{"formula": "LaMn2Ge2", "sg": "I4/mmm", "xc": "r2SCAN meta-GGA", "αV/3 at 100 K [ppm/K]": 9.0, "αV/3 at 200 K [ppm/K]": 12.1, "αV/3 at 300 K [ppm/K]": 12.9, "αV/3 at 400 K [ppm/K]": 13.2, "αV/3 at 500 K [ppm/K]": 13.3, "αV/3 at 700 K [ppm/K]": 13.4}
{"formula": "antiperovskite SnCa3O", "sg": "Pm-3m, No. 221", "case": "T = 600 K", "xc": "r2SCAN meta-GGA", "phonon frequency at which cumulative κ_lat reaches 50% of the total [1/cm]": 83, "phonon frequency at which cumulative κ_lat reaches 90% of the total [1/cm]": 213}